Calculated properties

At the ωB97M-V/SMD//B3LYP-D4 with no outer waters level, the [Ru(NH2OH)3(H2O)3]³⁺ complex in water (octahedral, doublet, ligand bound by 2 O on N and 1 amine N, protonated at O on N and amine N ×2; ligand, in any protonation state: hydroxylamine) shows a lowest Wiberg bond order from Ru to the ligand's O on N of 0.58, a highest Wiberg bond order from Ru to the ligand's O on N of 0.62, a Wiberg bond order of the Ru–N(amine) bond of 0.46, a lowest Ru–O(H2O) WBI of 0.27 and a largest Ru–O(water) Wiberg bond index of 0.31.